First-principles data

| Compound | Symmetry | Theory | Remark | Result |
|---|---|---|---|---|
| C15 Pt₂Ca | Fd3̄m, cubic | PET-OMat-S (machine-learned potential) | - | Hill-averaged shear modulus GH 52.63 GPa; Hill Young's modulus EH 138.6 GPa; C11 181.6 GPa; C12 98.35 GPa; C44 61.58 GPa; νH 0.317 |
| CrMnP₈ | C2, monoclinic | PET-OMat-S (machine-learned potential) | - | Hill-averaged shear modulus GH 86.38 GPa; Hill Young's modulus EH 210.3 GPa |
| FeRu | R3̄m, rhombohedral | PET-OMat-S (machine-learned potential) | not the ground state | Hill-averaged shear modulus GH 97.16 GPa; Hill Young's modulus EH 232.7 GPa; total energy with respect to the Cmmm structure -96.40 meV/atom; νH 0.197; longitudinal sound velocity vl (polycrystalline) 5.048 km s⁻¹; transverse wave speed cT in a polycrystalline solid 3.100 km s⁻¹ |
| GaInMgO₄ | Imma, orthorhombic | MACE-MPA-0 (machine-learned potential) | - | Hill-averaged shear modulus GH 65.42 GPa; Hill Young's modulus EH 170.2 GPa; νH 0.301; longitudinal sound velocity vl (polycrystalline) 6.521 km s⁻¹; transverse wave speed cT in a polycrystalline solid 3.478 km s⁻¹; elastic Debye temperature θD 505.7 K |
| Cd₂SSe | P4/mmm, tetragonal | PBEsol | - | Hill-averaged shear modulus GH 34.32 GPa; Hill Young's modulus EH 89.68 GPa; νH 0.306; longitudinal sound velocity vl (polycrystalline) 4.317 km s⁻¹; transverse wave speed cT in a polycrystalline solid 2.280 km s⁻¹; elastic Debye temperature θD 274.6 K |
| MgZr₄GeC₂ | P6̄m2, hexagonal | PET-MAD-S 1.6 (machine-learned potential) | - | Hill-averaged shear modulus GH 60.39 GPa; Hill Young's modulus EH 149.8 GPa; C11 211.2 GPa; C12 49.66 GPa; C13 47.52 GPa; C33 161.6 GPa |
| Cd₄Se₃Te | Pmm2, orthorhombic | PBEsol | - | Hill-averaged shear modulus GH 14.74 GPa; Hill Young's modulus EH 40.19 GPa; νH 0.363; longitudinal sound velocity vl (polycrystalline) 3.470 km s⁻¹; transverse wave speed cT in a polycrystalline solid 1.608 km s⁻¹ |
| PtLi₂H₄ | I4/mmm, tetragonal | PBEsol | - | Hill-averaged shear modulus GH 16.39 GPa; Hill Young's modulus EH 42.72 GPa; C11 93.68 GPa; C12 9.04 GPa; C13 13.35 GPa |
| MgZnSn2O6 | R3 | rigid-ion Morse (force field) | - | Hill-averaged shear modulus GH 64.37 GPa; Hill Young's modulus EH 168.8 GPa; C11 288.2 GPa; C12 115.1 GPa; C13 81.46 GPa; C33 228.0 GPa |
| CuBeO₂ | I4̄2d, tetragonal | MACE-MPA-0 (machine-learned potential) | - | Hill-averaged shear modulus GH 52.00 GPa; Hill Young's modulus EH 139.8 GPa; C11 220.6 GPa; C12 155.0 GPa; C13 126.6 GPa; C33 148.7 GPa |
| Ni₅Pd₄Fe₂Mn | Pmm2, orthorhombic | PET-OMat-S (machine-learned potential) | - | Hill-averaged shear modulus GH 74.77 GPa; Hill Young's modulus EH 189.8 GPa; νH 0.269; longitudinal sound velocity vl (polycrystalline) 4.971 km s⁻¹; transverse wave speed cT in a polycrystalline solid 2.793 km s⁻¹; elastic Debye temperature θD 395.7 K |
| ZrPd5 | F-43m | EAM (force field) | - | Hill-averaged shear modulus GH 46.81 GPa; Hill Young's modulus EH 129.5 GPa; C11 231.3 GPa; C12 161.4 GPa; C44 56.91 GPa |
| TiNbSi₄ | F222, orthorhombic | PET-OMat-S (machine-learned potential) | - | Hill-averaged shear modulus GH 116.3 GPa; Hill Young's modulus EH 279.7 GPa |
| Cu₃Rh | Cmmm, orthorhombic | PET-OMat-S (machine-learned potential) | - | Hill-averaged shear modulus GH 55.77 GPa; Hill Young's modulus EH 150.7 GPa; νH 0.351; longitudinal sound velocity vl (polycrystalline) 4.993 km s⁻¹; transverse wave speed cT in a polycrystalline solid 2.393 km s⁻¹; elastic Debye temperature θD 345.1 K |
| Mn₃CoTe₄ | P3̄m1, trigonal | PET-OMat-S (machine-learned potential) | not the ground state | Hill-averaged shear modulus GH 25.55 GPa; Hill Young's modulus EH 65.21 GPa; C11 79.29 GPa; C12 29.88 GPa; C13 35.40 GPa; C33 76.78 GPa |
| magnesium gallium oxide | R3m, rhombohedral | r2SCAN | - | Hill-averaged shear modulus GH 89.37 GPa; Hill Young's modulus EH 231.3 GPa; total energy with respect to the Imma structure 26.75 meV/atom; νH 0.294; longitudinal sound velocity vl (polycrystalline) 7.618 km s⁻¹ |